DFT results

compound, symmetry, method, result
Hf2 In2 O7, #12, PBEsol, mean interatomic distance between indium and its 6 nearest neighbouring atoms 2.211 Å
Al2 In1 N12 Sc9, #12, PBEsol, mean interatomic distance between indium and its 6 nearest neighbouring atoms 2.262 Å; mean interatomic distance between aluminum and its 6 nearest neighbouring atoms 2.128 Å
InSbSeTe2, Pm, PBE, mean interatomic distance between indium and its 6 nearest neighbouring atoms 2.964 Å
In1 N3 Zr2, #71, PBE, mean interatomic distance between indium and its 6 nearest neighbouring atoms 2.336 Å
In1 O9 Sc5, #8, PBEsol, mean interatomic distance between indium and its 6 nearest neighbouring atoms 2.189 Å; mean interatomic distance between scandium and its 6 nearest neighbouring atoms 2.147 Å